Simulation summary

LiTaO$_{3}$ (Cmmm) by DFT (r2SCAN) → direction-averaged hole mass m$_{h}$ (harmonic mean) 2.026 mₑ